First-principles data

We ran MS-B86bl on the zirconium iron osmium boride ZrFeOs2B2 in Cmmm and found that its magnetic moment is 0.31 μB/atom. When Co4Cu in I4/mmm is calculated with HSEsol (remark: doubtful: the cells may be in different spin or electronic states, so their differences needn't come from the stated change), the density of states within about 0.4 eV of the Fermi level is 0.457 states/eV per atom, the spin polarisation near the Fermi level is -55.85 % and the largest spin moment on one atom is 1.992 μB. When MgHgPbSiP4 in I-4 is calculated with DFT (LDA), the electron effective mass is 0.35 m_e. When La2Pd4Ge3As in P4mm is calculated with DFT-r2SCAN, the lattice constant a is 4.363 Å and the lattice constant c is 10.23 Å. When the (100) surface of magnesium zinc selenide Mg4ZnSe5 in I-4m2 (6.2 Å film) is calculated with DFT-HSE06, the calculated band gap is 3.25 eV. When a (010) film of Cs4PtO4 (about 13 Å thick (on the ordered crystal's own axes)) is calculated with DFT-r2SCAN, the density of states within about 0.2 eV of the Fermi level is 1.145 states/eV per atom. We ran PET-OMAD-S (machine-learned potential) on Ti2W2CN in I-4m2 and found that its volume is 12.2 Å³/atom. We ran MACE-MPA-0+D3(BJ) (machine-learned potential) on a neutral arsenic antisite on the niobium site (As_Nb) in AsNbO4 in Pc (24-atom cell, from the pure elements) and found that its formation energy is 5.58 eV. When the (110) surface of platinum gallium germanide PtGaGe in F-43m (4.2 Å film) is calculated with DFT-HSE06, the calculated band gap is 0.00 eV. We ran DFT-PBEsol on a sheet of SbBO3 and found that its electron affinity is 2.36 eV. We ran DFT-r2SCAN on niobium at the aluminum position (Nb_Al) in A15 Mo3Al (25% Nb) and found that its lattice constant a is 4.988 Å, its mean distance from the doped site to its 12 nearest neighbours is 2.822 Å and its change in volume per atom is 2.340 %. We ran DFT-r2SCAN on the CaLaAsSe(11-20) surface in R3m (10.7 Å film) and found that its ionization potential is 3.81 eV.